{"compound": "D022 titanium trialuminide", "system": "Mo incorporated on the Al sublattice (site 2 of 2), sublattice concentration 1/27", "method": "r2SCAN+SOC", "remark": "doubtful: it includes the strain energy of another functional's geometry", "ΔE_sub [eV]": 1.3}
{"compound": "AsP", "space_group": "R-3m, #166", "system": "S incorporated on the P sublattice, sublattice concentration 1/26", "method": "rMS-RPBEl", "remark": "doubtful: it includes the strain energy of another functional's geometry", "ΔE_sub [eV]": 1.2}
{"compound": "SrPt3Si2", "space_group": "P63/mmc", "system": "Ir substituting for Pt (7-fold site), 1 in 18", "method": "DFT (PBEsol)", "ΔE_sub [eV]": 0.5}
{"compound": "B20 PdAl", "system": "Fe incorporated on the Al sublattice, sublattice concentration 1/16", "method": "DFT (r2SCAN)", "ΔE_sub [eV]": 2.0}
{"compound": "ordered Sn₀.₅Ge₀.₅S₀.₃₇₅Se₀.₆₂₅", "space_group": "Pm, #6", "system": "Sb incorporated on the Se sublattice (site 4 of 5), sublattice concentration 1/10", "method": "DFT (LDA)", "remark": "doubtful: it includes the strain energy of another functional's geometry", "ΔE_sub [eV]": 1.5}
{"compound": "ordered Mg₀.₄Cd₀.₂Zn₀.₄Te", "space_group": "I-4m2, #119", "system": "Cu incorporated on the Mg sublattice, sublattice concentration 1/10", "method": "r2SCAN+rVV10", "ΔE_sub [eV]": 2.6}
{"compound": "ordered Zr₀.₅Ti₀.₅PtSi", "space_group": "Pmc2₁, #26", "system": "Cu incorporated on the Pt sublattice (next to 2 Pt, 4 Si, 4 Ti and 2 Zr), sublattice concentration 1/8", "method": "MACE-MPA-0 (machine-learned potential)", "ΔE_sub [eV]": 1.5}
{"compound": "ordered In₀.₁₂₅Ga₀.₈₇₅P", "space_group": "R3m, #160", "system": "C incorporated on the P sublattice (site 3 of 8), sublattice concentration 1/24", "method": "PET-OMat-S (machine-learned potential)", "ΔE_sub [eV]": 2.6}
{"compound": "X1-lutetium orthosilicate", "system": "Ge incorporated on the Si sublattice, sublattice concentration 1/4", "method": "DFT (r2SCAN)", "ΔE_sub [eV]": 3.7}
{"compound": "Ca2Pd6Si", "space_group": "R-3m", "system": "Sn substituting for Si, 1 in 4", "method": "DFT (PBEsol)", "ΔE_sub [eV]": 1.6}
{"compound": "Cd₃SbClI₂", "space_group": "Pm, #6", "system": "Br incorporated on the I sublattice (2-fold site), sublattice concentration 1/8", "method": "PET-OMAD-S (machine-learned potential)", "ΔE_sub [eV]": -0.3}
{"compound": "TaWSSe₃", "space_group": "Cm, #8", "system": "Sb incorporated on the Se sublattice (site 1 of 6), sublattice concentration 1/12", "method": "BEEF-vdW", "remark": "doubtful: it includes the strain energy of another functional's geometry", "ΔE_sub [eV]": 1.7}
{"compound": "Ge5Si", "space_group": "P31m", "system": "Ga substituting for Si, 1 in 6", "method": "DFT (PBEsol)", "remark": "doubtful", "ΔE_sub [eV]": 0.0}
{"compound": "ErNi₄Cd", "space_group": "F-43m, #216", "system": "Pd incorporated on the Ni sublattice, sublattice concentration 1/16", "method": "mBEEF", "remark": "doubtful: it includes the strain energy of another functional's geometry", "ΔE_sub [eV]": -0.5}
{"compound": "majindeite (Mg₂Mo₃O₈)", "system": "Zn incorporated on the Mo sublattice, sublattice concentration 1/6", "method": "DFT (r2SCAN)", "remark": "doubtful: a label or description may not fit the structure that was computed", "ΔE_sub [eV]": 1.7}
{"compound": "L10 CoPt", "space_group": "P4/mmm", "system": "As substituting for Pt, 1 in 16", "method": "DFT (r2SCAN)", "ΔE_sub [eV]": 0.6}
{"compound": "YSc₄InN₆", "space_group": "P3m1, #156", "system": "Zr incorporated on the Sc sublattice (site 3 of 4), sublattice concentration 1/12", "method": "DFT (r2SCAN)", "ΔE_sub [eV]": -0.1}
{"compound": "La₄Pt", "space_group": "I4/m, #87", "system": "Zn incorporated on the Pt sublattice, sublattice concentration 1/5", "method": "DFT (r2SCAN)", "ΔE_sub [eV]": 1.6}
{"compound": "SrCa₂YPt", "space_group": "P2/m, #10", "system": "Ba incorporated on the Sr sublattice, sublattice concentration 1/6", "method": "TM", "remark": "doubtful: it includes the strain energy of another functional's geometry", "ΔE_sub [eV]": 0.0}
{"compound": "K2Li2ZrTe4", "space_group": "C2", "system": "Sb substituting for Zr, 1 in 4", "method": "MACE-MPA-0 (machine-learned potential)", "ΔE_sub [eV]": 2.7}
{"compound": "ordered Ge₀.₆Si₀.₄", "space_group": "Imm2, #44", "system": "Sn incorporated on the Si sublattice (site 2 of 4), sublattice concentration 1/20", "method": "DFT (PBEsol)", "ΔE_sub [eV]": 0.3}
{"compound": "LaGaSbBi", "space_group": "P21", "system": "Sn substituting for Bi, 1 in 8", "method": "PET-OMat-S (machine-learned potential)", "ΔE_sub [eV]": 0.1}
{"compound": "Sc₂GaAl₃N₆", "space_group": "P4mm, #99", "system": "Co incorporated on the Al sublattice (site 3 of 3), sublattice concentration 1/12", "method": "AM05", "remark": "doubtful: it includes the strain energy of another functional's geometry", "ΔE_sub [eV]": 3.3}
{"compound": "Ca₂MgAl₃", "space_group": "R-3m, #166", "system": "Sn incorporated on the Al sublattice, sublattice concentration 1/24", "method": "hybrid DFT (HSE06)", "ΔE_sub [eV]": -0.5}
{"compound": "Be₂Zn₃SSe₄", "space_group": "I-4m2, #119", "system": "As incorporated on the S sublattice, sublattice concentration 1/5", "method": "hybrid DFT (HSE06)", "ΔE_sub [eV]": 2.6}
{"compound": "Pd₅HgSe", "space_group": "P4/mmm, #123", "system": "Cl incorporated on the Se sublattice, sublattice concentration 1/4", "method": "optPBE-vdW", "remark": "doubtful: it includes the strain energy of another functional's geometry", "ΔE_sub [eV]": 1.3}
{"compound": "ε-Fe₅Al₈", "system": "Zn incorporated on the Fe sublattice (13-fold site), sublattice concentration 1/10", "method": "WC", "remark": "doubtful: it includes the strain energy of another functional's geometry", "ΔE_sub [eV]": 0.5}
{"compound": "Nb₃Ru₄In", "space_group": "R-3m, #166", "system": "Zr incorporated on the Nb sublattice (8-fold site), sublattice concentration 1/12", "method": "SevenNet-l3i5 (machine-learned potential)", "ΔE_sub [eV]": -0.8}
{"compound": "TaCr2", "space_group": "Fd-3m", "system": "Pb substituting for Cr, 1 in 16", "method": "DFT (PBEsol)", "ΔE_sub [eV]": 2.3}
{"compound": "In3AlPAs3", "space_group": "Pm", "system": "Cd substituting for Al, 1 in 4", "method": "r2SCAN+rVV10+SOC", "remark": "doubtful: it includes the strain energy of another functional's geometry", "ΔE_sub [eV]": 1.4}
{"compound": "MgHf2Ni9", "space_group": "C2/m", "system": "Co substituting for Ni (site 2 of 3), 1 in 27", "method": "DFT (PBEsol)", "ΔE_sub [eV]": 0.3}
{"compound": "ZnSbI", "space_group": "C2/c", "system": "Ag substituting for Zn, 1 in 10", "method": "r2SCAN+D3(BJ)", "ΔE_sub [eV]": 0.8}